r²SCAN+rVV10 run on OH-terminated α-cristobalite SiO2(101) with 4.9 single Si-OH groups per nm², band of the Hf-O stretch of O bonded to Hf and Mg (mixed with the Mg-O stretch of O bonded to Hf and Mg; one mode per cell) at the reacting site after the step Mg-O-H* + HfCl4 → Mg-O-HfCl3* + HCl (earlier: MgCp2 binds at O-H and loses Cp as CpH, then H2O replaces the grafted group's Cp with OH, releasing CpH), computational cell 1.6 nm² in area (remark: such values missed their lab check in r2SCAN+rVV10; the product may have lower forms) finished: harmonic wavenumber = 927 cm-1, harmonic wavenumber with D in place of H = 933 cm-1